Calculated properties

ZnGa2Se2S2 [C2] by SCAN+rVV10 (remark: doubtful: it includes the strain energy of another functional's geometry) -> ΔH_mix relative to ZnGa2Se4 (I-42m) and ZnGa2S4 (I-42m) 5.217 meV per atom